Computed values

formula, space group, system, method, remark, calculated E_g (direct) [eV], measured
Cd3HgTe4, Pm, +3% uniaxial strain parallel to [010], WC, doubtful: the gap is so narrow that the bands may be crossed or inverted, 0.036, "Cd0.75Hg0.25Te (alloy, F-43m): optical gap 1.15 eV (film, electrodeposited as x = 0.72, annealed at 300 C with Hg loss, optical absorption)"